DFT results

Crystal; Symmetry; System; Theory; Remark; Isotropic on-site force constant of Sn [eV/Å²]
3C-SiC; F-43m; Sn on Si's site, neutral; DFT (PBEsol); from a small supercell, whose images affect the defect strongly; 24.0